DFT results

GGA-PBEsol gives the Sc-Co-Zn compound ScCo4Zn (space group #216) a C44 of 72.10 GPa, a largest local magnetic moment (spin contribution) of 1.221 Bohr magnetons, a νH of 0.341, a polycrystalline P-wave velocity of 5.540 km s⁻¹, a transverse elastic wave velocity in the polycrystal of 2.724 km s⁻¹ and a Debye temperature from elastic constants of 394.3 K.
GGA-PBEsol gives Sr3NF3 (space group #221) a C44 of 33.45 GPa, a νH of 0.234, a polycrystalline P-wave velocity of 5.402 km s⁻¹, a transverse elastic wave velocity in the polycrystal of 3.184 km s⁻¹ and a Debye temperature from elastic constants of 392.7 K.